BaLaSr2Zn (space group Cmcm) / SevenNet-l3i5 (machine-learned potential) / formation energy -0.05 eV/atom